DFT results

DFT (PBEsol) gives a (110)-oriented slab of CoSi$_{2}$ (cobalt disilicide) (about 11 Å thick) a WF of 4.94 eV.

revPBE gives the (111) surface of AuSn2 [Fm-3m] (15.3 Å film) a WF of 4.02 eV.

DFT (PBEsol) gives the neutral oxygen vacancy (VO) in beta-manganese dioxide (24-atom cell) a DOS near E$_{F}$ (about ±0.4 eV) of 0.317 states/eV per atom, a degree of spin polarisation around E$_{F}$ of -4.38 %, a total spin moment m$_{s}$ of the cell of 0.166 μB and a largest atomic spin magnetic moment of 2.599 μB.

PBE+D4 predicts that the (110) surface of zinc-blende InP [F-43m] (14.5 Å film) (remark: doubtful: it includes the strain energy of another functional's geometry) has a surface energy of 0.82 J/m². Measurements on it find a surface energy of 0.86 J/m² (single crystal, (110) face, indentation bend fracture).

CHGNet 0.3.0 (machine-learned potential) gives Hf3WO8 [P1] a Debye characteristic temperature from elastic data of 339.4 K.

PET-OMat-S (machine-learned potential) gives Hf2Zr2CN3 [R3m] a wavenumber of the lowest-lying optical phonon at the Brillouin zone centre (negative if imaginary) of 87.32 1/cm.

DFT-LDA gives In$_{2}$AlSb$_{3}$(11$\bar{2}$0) [#156] (9.1 Å film) (remark: doubtful: it includes the strain energy of another functional's geometry) a surface energy of 0.57 J/m².

DFT (r2SCAN) predicts that substitutional selenium on the antimony site (SeSb) (next to 1 Ga and 3 In) in InGa$_{2}$AsSb$_{2}$ [#156] (1 in 8) has a cell parameter a of 4.329 angstrom, a c-axis length of 10.62 angstrom, an average distance from the dopant site to its 4 nearest neighbors of 2.708 angstrom and a relative change in volume per atom of -0.520 %.

revPBE gives fcc lithium metal(001) (10.8 Å film) a DOS near E$_{F}$ (about ±0.2 eV) of 0.501 states/eV per atom.

DFT (PBE) predicts that HfTiN$_{2}$(100) [#129] (4.7 Å film) has a WF of 3.52 eV.

PET-OMat-S (machine-learned potential) gives RhCo [#187] a compression modulus of 141 GPa.

PET-MAD-S 1.6 (machine-learned potential) gives CdZn$_{2}$S$_{2}$Se(100) [#119] (5.9 Å film) a surface energy of 0.50 J/m².

hybrid DFT (HSE06) gives neutral antisite indium on the selenium sublattice (InSe) in β-indium monoselenide [#194] (32-atom cell) a computed HOMO-LUMO gap of 0.000 eV and a largest atomic spin magnetic moment of 0.186 μB.

DFT (PBEsol) predicts that Hf₂SrBaO₆ [Fm3̄m] has a formation energy from the elements of -3.39 eV/atom.

DFT (PBEsol) gives the neutral tungsten vacancy (VW) in W$_{2}$MoSi$_{6}$ [#21] (36-atom cell) a mean outward displacement of first-shell atoms from the defect site of -0.080 angstrom and a largest atomic shift in the host crystal of 0.128 angstrom.

HSE03 gives Sn substituting for Bi (site 1 of 2) in GeBi2Sb2Se7 [P3m1] (1 in 6) (remark: doubtful: the step to a band edge, which was taken from another method's bands, may not hold here) a computed HOMO-LUMO gap of 0.000 eV.

SCAN predicts that the (11-20) surface of SrCeO3 [P3m1] (5.8 Å film) (remark: doubtful: it includes the strain energy of another functional's geometry) has a surface energy of 1.03 J/m².

DFT (PBE) gives HfZrTi$_{2}$O$_{8}$ [#1] an average nearest-neighbor distance around Zr (CN = 7) of 2.153 angstrom.

DFT (r2SCAN) gives zinc-blende boron phosphide(110) [#216] (20.8 Å film) a surface energy of 2.10 J/m².

DFT (PBEsol) predicts that a (11-20) film of AuCd (about 8 Å thick, with Tl for the outermost Cd) (remark: doubtful) has a DOS near E$_{F}$ (about ±0.2 eV) of 0.447 states/eV per atom.

HSE06@PBE gives the (010) facet of monoclinic InGaAl₂N₄ [#8] (6.4 Å thick) an electron affinity of 3.70 eV.

DFT (PBEsol) predicts that NiCu$_{2}$Al$_{3}$ [#164] has a formation energy from the elements of -0.37 eV/atom.

DFT (PBEsol) gives GaAl$_{4}$PSb$_{4}$(11$\bar{2}$0) [#160] (6.4 Å film) an ionization energy of 4.99 eV.

HSEsol predicts that substitutional antimony on the silicon site (SbSi) in Sn$_{3}$SiGe$_{4}$ [#156] (1 in 4) has a computed HOMO-LUMO gap of 0.000 eV.